- SiH₃SiH₂ adsorbed on Mo(110) already carrying 5.3 Br adatoms per square nanometre, 1.12 nm² surface supercell: rev-vdW-DF2 (remark: the layer rearranges into a higher form than its reference, and a lower one may exist; an adsorbed state may be short-lived) shortest Si-Mo distance (adsorbate Si, surface Mo) 2.53 Å, shortest H-Mo distance (adsorbate H, surface Mo) 1.87 Å, maximum Si-H bond length within the adsorbate 1.70 Å, r(Si–Si) within the adsorbate 2.35 Å